crystal & symmetry & system & theory & result \\
\hline
SbTeO$_5$F & #74 & - & r2SCAN & density ρ 4.39 g/cc; energy relative to competing phases 44 meV atom⁻¹; cohesive energy 3.77 eV/atom \\
SnIrZrLi & #216 & - & r2SCAN & density ρ 10.09 g/cc; cohesive energy 5.26 eV/atom \\
Cr$_5$ZnS$_8$ & #119 & - & r2SCAN & density ρ 3.83 g/cc; energy relative to competing phases 17 meV atom⁻¹; cohesive energy 4.07 eV/atom \\
SrCa2F6 & P-3m1 & - & r2SCAN+rVV10 & density ρ 3.68 g/cc; energy relative to competing phases 13 meV atom⁻¹; cohesive energy 5.56 eV/atom \\
MnVO4 & I41md & - & r2SCAN & density ρ 4.94 g/cc; energy relative to competing phases 16 meV atom⁻¹; cohesive energy 5.54 eV/atom; electronic DOS g(E$_F$) 0.02 per eV per atom \\
Rh$_2$NiHf$_3$As$_3$ & #156 & - & r2SCAN & density ρ 10.60 g/cc; cohesive energy 5.72 eV/atom; electronic DOS g(E$_F$) 0.35 per eV per atom \\
Mn$_2$LiN$_2$ & #7 & - & r2SCAN & density ρ 4.70 g/cc; energy relative to competing phases 82 meV atom⁻¹; cohesive energy 4.06 eV/atom \\
Zr2Pt2GaSb & I-42d & no spin & r2SCAN+D3 & density ρ 10.34 g/cc \\